DFT results

When Sr2Ru3O10 (P-1) is calculated with r²SCAN, the site magnetic moment (max.) is 1.45 μB and the saturation magnetic polarisation J_s is 0.00 T.

When AlVO3 (R3c) is calculated with r²SCAN+U, the site magnetic moment (max.) is 1.56 μB, the saturation magnetic polarisation J_s is 0.50 T and the E(lowest non-FM order) − E(FM) is 8 meV per magnetic atom.